Simulation summary

## In5P2AsSb2 (P1)
DFT (PBEsol) results
computed electronic gap between occupied and empty levels: 0.000 eV

## AlInN<sub>2</sub> (#8), neutral indium vacancy defect (site 3 of 3), 36 atoms/cell
HSE06+D4 results
computed electronic gap between occupied and empty levels: 0.285 eV
net spin magnetization integrated over the cell: 3 μ_B
largest on-site spin moment: 0.666 μ_B

## ZnMg<sub>5</sub>O<sub>6</sub> (#12), gold atom occupying a magnesium lattice site (site 3 of 3), 6.67% Au substitution
HSE06@PBE results
computed electronic gap between occupied and empty levels: 1.761 eV
net spin magnetization integrated over the cell: 1 μ_B
largest on-site spin moment: 0.464 μ_B

## SnHgCu<sub>2</sub>S<sub>4</sub> (#121), antimony atom occupying a tin lattice site, on 1 of 4 sublattice sites
DFT (r2SCAN) results
computed electronic gap between occupied and empty levels: 0.000 eV

## ScSb<sub>3</sub>Se<sub>4</sub>Te<sub>2</sub> (#8), neutral interstitial antimony, 30 atoms/cell
PBE+D3(BJ) results
computed electronic gap between occupied and empty levels: 0.000 eV

## In4AlP3Sb2 (Cm), neutral Al-on-In antisite (site 2 of 4), 30-atom cell
hybrid DFT (HSE06) results
computed electronic gap between occupied and empty levels: 0.076 eV

## ZrHf<sub>3</sub>Se<sub>5</sub>Te<sub>3</sub> (#6), neutral zirconium-on-hafnium antisite (site 3 of 3), 24 atoms/cell
hybrid DFT (HSE06) results
computed electronic gap between occupied and empty levels: 0.000 eV

## 2H-NbLiS<sub>2</sub> (#194), neutral niobium vacancy defect, 32 atoms/cell
DFT (PBE) results
computed electronic gap between occupied and empty levels: 0.000 eV

## GaVC2 (#1), mercury on the gallium site (site 5 of 5), 1-in-10 replacement
DFT-LDA results
computed electronic gap between occupied and empty levels: 0.000 eV

## Ga<sub>5</sub>In<sub>2</sub>P<sub>5</sub>As<sub>2</sub> (#8), sulfur atom occupying an arsenic lattice site (site 2 of 2), on 1 of 6 sublattice sites
PBE+D3(BJ) results
computed electronic gap between occupied and empty levels: 0.000 eV

## Ga<sub>2</sub>Th (#141), ε<sub>biaxial</sub> = +1.6%, strain plane (001)
HSE03 results
computed electronic gap between occupied and empty levels: 0.000 eV

## ZnHgSSe (Pmm2), Al substituting for Hg, 1 in 8
DFT (PBEsol) results
computed electronic gap between occupied and empty levels: 0.000 eV